DFT results

InGa2N2As in Imm2, (100) surface, 5.2 Å film / PET-OMat-S (machine-learned potential) / surface energy: 0.78 J/m^2
La5Ir2Zn5, (100) slab, about 12 Å thick (on the ordered crystal's own axes), with Sc for the outermost La / SG4 / calculated band-gap energy: 0.00 eV
AuSbTe2 in Cmmm / optB88-vdW / density of electronic states g(E) within roughly 0.4 eV on either side of the Fermi level: 0.488 states/eV per atom
In2Al2NP3 in P3m1, neutral In vacancy (next to 3 N and 1 P), 32-atom cell / PBEsol+SOC (remark: doubtful: the moment doesn't fit the electron count, so bands are partly filled on this k-mesh) / net spin magnetic moment per cell: 1.45 Bohr magnetons / largest single-site spin moment (m_max): 0.405 Bohr magnetons / largest orbital moment magnitude on any atom: 0.001 Bohr magnetons
tetragonal CuMnTe2 in P-4m2, Cd_Mn center, 10% Cd / PBEsol+DMFT / max. long-lived d moment (PM state): 4.105 Bohr magnetons / maximum equal-time d-shell moment: 4.186 Bohr magnetons
trigonal Ta2VMoC2 in P3m1, Mn_V center, 1 in 4 / HISS (remark: doubtful: the average over energy may be far from the value at the Fermi level itself, and can even change the other way) / density of electronic states g(E) within roughly 0.4 eV on either side of the Fermi level: 0.326 states/eV per atom
HgZn4Te5 in I-4m2 / PET-MAD-S 1.6+D3(BJ) (machine-learned potential) / polycrystalline shear modulus in the Voigt-Reuss-Hill approximation: 21.24 GPa / polycrystalline Young's modulus (Hill): 55.53 GPa / elastic modulus C11: 81.22 GPa / elastic modulus C12: 23.12 GPa / elastic modulus C13: 39.51 GPa / elastic modulus C33: 65.98 GPa
Ta10Ga6N in P-31m, Cd substituting for Ga, 1 in 12 / LDA (remark: doubtful: the average over energy may be far from the value at the Fermi level itself, and can even change the other way) / density of electronic states g(E) within roughly 0.4 eV on either side of the Fermi level: 0.447 states/eV per atom
Nb2MoZn in P4/mmm, Hf substituting for Nb, 1 in 16 / GGA-PBEsol / density of electronic states g(E) within roughly 0.4 eV on either side of the Fermi level: 0.565 states/eV per atom
tetragonal Pt4Cu3Sn in I4/mmm, neutral V_Cu center (next to 4 Cu and 8 Pt), 32-atom cell, from the pure elements / optB88-vdW (remark: doubtful: it includes the strain energy of another functional's geometry) / E_f: 1.19 eV
Fr5Br4I in Immm / PET-MAD-S 1.6+D3(BJ) (machine-learned potential) (remark: doubtful: it relaxed to a cell whose proportions differ from the given one's by over 8%) / ΔEf: -1.98 eV/atom
HfFeB4 in Cmmm, neutral Fe-on-B antisite (site 1 of 3), 24-atom cell, from the pure elements / GGA-PBEsol / E_f: 3.13 eV
tetragonal ScZr9In2 in P4/mmm, neutral Zr_In center, 24-atom cell, from the pure elements / r²SCAN / E_f: 1.77 eV
hexagonal V4ZnGeC2 in P-6m2, (11-20)-oriented surface, 7.3 Å film / PET-OMAD-S (machine-learned potential) / surface energy: 2.70 J/m^2
tetragonal La3Al2O7 in I4/mmm, Sr_La center (9-fold site), 1 in 12 / r²SCAN (remark: doubtful) / density of electronic states g(E) within roughly 0.4 eV on either side of the Fermi level: 0.135 states/eV per atom
tetragonal Sr3Pt4Al4 in I-42m, Zn_Al center, 1 in 12 / AM05 (remark: doubtful: it includes the strain energy of another functional's geometry) / substitution energy: 0.71 eV
orthorhombic Mg2InBi in Pmmn, Cd_In center, 1 in 8 / r²SCAN / density of electronic states g(E) within roughly 0.4 eV on either side of the Fermi level: 0.420 states/eV per atom
rhombohedral ordered ScTe0.5S0.5 in R3m, (11-20)-oriented surface, 7.5 Å film / HSE (remark: doubtful: it includes the strain energy of another functional's geometry) / surface energy: 0.94 J/m^2
Sr3LaFe4O12 in Im-3m / r2SCAN+rVV10 (remark: doubtful) / spin polarization near the Fermi level: -0.74 %
tetragonal TaCu2Al in P4mm, (110)-oriented surface, 9.9 Å film / WC (remark: doubtful: it includes the strain energy of another functional's geometry) / surface energy: 2.32 J/m^2
hexagonal ZrO / r2SCAN+SOC / density of electronic states g(E) within roughly 0.4 eV on either side of the Fermi level: 0.053 states/eV per atom
NbWS4 in R3m, As substituting for S (site 3 of 8), 1 in 24 / rev-vdW-DF2 (remark: doubtful: it includes the strain energy of another functional's geometry) / substitution energy: 2.37 eV
orthorhombic ordered Cd0.8Hg0.2Se0.2Te0.8 in Imm2 / MACE-MPA-0+D3(BJ) (machine-learned potential) / ΔEf: -0.33 eV/atom
tetragonal CsLiMgS2 in I-4m2 / r²SCAN / conduction-band effective mass: 0.47 m0